First-principles data

r²SCAN+rVV10 run on bare (100) face of TiN, reaction MoF6 → MoF6* (between the inhibitors) at a full inhibitor layer of butanal (bound by butanal → C4H7O* + ½ H2; 5.6 per nm²), in-plane cell area 1.78 nm² (remark: not checked against measurements; the adsorbed precursor is ionized, so this holds only at about one per cell; the top may be a constrained point on the way into the layer) finished: energy barrier with respect to the adsorbed state = 0.63 eV
RPBE//r²SCAN+rVV10 run on β-Si₃N₄(0001), surface coverage 6.0 NH₂ nm⁻² and 6.0 NH nm⁻², reaction N-AlMe2* + NH3 + NH3 → N-AlMe(NH2)* + CH4 + NH3 (co-reactant's ligand exchange; following N-H* + AlMe3 → N-AlMe2* + CH4; the grafted Al is bonded to one N and two NH2 of the surface), in-plane supercell area 1.50 nm² (remark: r2SCAN+rVV10 missed its lab check on barriers) finished: activation energy with respect to the adsorbed reactant = 1.27 eV, apparent activation energy (TS relative to the separated reactants) = 1.09 eV